Calculated properties

Crystal, Space group, Case, Functional, Remark, Result
tetragonal Ga₂S₂Te, I4₁md, "(110) biaxial strain, ε∥ = +1.5%, ε⊥ = 0", DFT (PBEsol), -, static relative permittivity 9.4
tetragonal intermetallic Pt₂Cu₅Ni, I4/mmm, "(100) biaxial strain, ε∥ = +2%, ε⊥ = 0", EAM (force field), -, strain energy Es 10.28 meV/atom; half-trace of the in-plane stress tensor (compression negative) 6.511 GPa
tetragonal gold zinc tin telluride Au₂ZnSnTe₄, I-42m, lattice fixed to that of Ag₂ZnSnTe₄, r2SCAN+D3(BJ)-ATM, -, N(E) within ~0.2 eV of EF 0.116 states/eV per atom
trigonal hafnium vanadium aluminum carbide HfV₃Al₂C₂, P3m1, -, HSE06 hybrid DFT, -, atomic volume 12.8 Å3/atom
Zr3PdCu2Al3, P-62m, -, DFT-LDA, -, atomic volume 16.1 Å3/atom
CsRbK2ZnSb2, R3m, -, HSE06 hybrid DFT, -, lowest zone-center optical phonon frequency (negative if imaginary) 20.72 cm-1
trigonal platinum titanium niobium sulfide PtTiNb₂S₈, P3m1, -1.2% isotropic strain within the (0001) plane, rVV10, -, lowest zone-center optical phonon frequency (negative if imaginary) 21.00 cm-1
rhombohedral intermetallic SrNi₂Al, R-3m, -, DFT (PBEsol), without LO-TO splitting, maximum zone-center phonon frequency (no LO-TO splitting) 361 cm-1
trigonal AlIn₂NSb₂, P3m1, -, r2SCAN meta-GGA, -, a 4.168 angstrom; c 10.35 angstrom; theoretical density 5.480 g/cm^3; mean nearest-neighbor separation 2.381 angstrom; shortest bond length from N to its first coordination sphere 1.856 angstrom; longest N bond length in the first coordination shell 1.856 angstrom
rhombohedral Hg₃STe₃Zn, R3m, "(11-20) biaxial strain, ε∥ = +2.4%, ε⊥ = 0", HISS, -, theoretical bandgap 0.66 eV
SrCu3O4, Cmmm, -1% uniaxial strain along [010], r2SCAN meta-GGA, without LO-TO splitting, maximum zone-center phonon frequency (no LO-TO splitting) 613 cm-1
tetragonal GeHfS₄, I4₁/a, -, r2SCAN meta-GGA, -, lowest zone-center optical phonon frequency (negative if imaginary) 85.31 cm-1
rhombohedral Al₅Ga₂P₄Sb₃, R3m, -, SevenNet-l3i5 (machine-learned potential), -, bulk modulus B 62 GPa
monoclinic titanium tin selenide TiSn₂Se₆, C2/m, -, rVV10, -, atomic volume 25.7 Å3/atom
orthorhombic intermetallic ScAg, Cmcm, -, r2SCAN meta-GGA, without LO-TO splitting, maximum zone-center phonon frequency (no LO-TO splitting) 202 cm-1
Sc2AsTe, P63/mmc, -2% biaxial strain in the (0001) plane, DFT-LDA, -, N(E) within ~0.2 eV of EF 0.500 states/eV per atom; strain energy Es 7.765 meV/atom; half-trace of the in-plane stress tensor (compression negative) -2.905 GPa
SnPbGeTe3, Cc, -, DFT (PBEsol), -, average distance from Ge to its 6 nearest neighbors 3.054 angstrom; average distance from Pb to its 6 nearest neighbors 3.192 angstrom
In2AsN, P4/mmm, at 8 GPa, TASK, -, N(E) within ~0.2 eV of EF 0.318 states/eV per atom; mean Fermi speed 5.367 10⁵ m/s
orthorhombic sodium lead iodide Na₂PbI₄, Cmmm, +2.4% isotropic strain within the (001) plane, DD-RSH-CAM, -, theoretical Eg^dir 4.726 eV
trigonal barium hafnium titanium oxide Ba₃Hf₂TiO₉, P-3m1, -, DFT (PBEsol), without LO-TO splitting, maximum zone-center phonon frequency (no LO-TO splitting) 792 cm-1
HgBe3Se3Te, P3m1, -, r2SCAN meta-GGA, without LO-TO splitting, maximum zone-center phonon frequency (no LO-TO splitting) 528 cm-1
tetragonal intermetallic NiPdZn₅, P4/mmm, -, HSE06 hybrid DFT, -, N(E) within ~0.2 eV of EF 0.320 states/eV per atom
trigonal niobium tin sulfide NbSn₃S₈, P-3m1, -, PBEsol+DMFT, -, largest local d moment surviving at long times in the paramagnet 0.379 μB; largest equal-time local magnetic moment of any d shell 1.663 μB; ratio of the quasiparticle effective mass to the band mass 1.213
trigonal titanium vanadium ruthenium nitride TiV₂RuN₄, P-3m1, -, r2SCAN meta-GGA, -, theoretical density 7.001 g/cm^3; mean nearest-neighbor separation 2.068 angstrom; a 2.814 angstrom; c 10.61 angstrom; average V-site bond length (6 nearest neighbors) 2.054 angstrom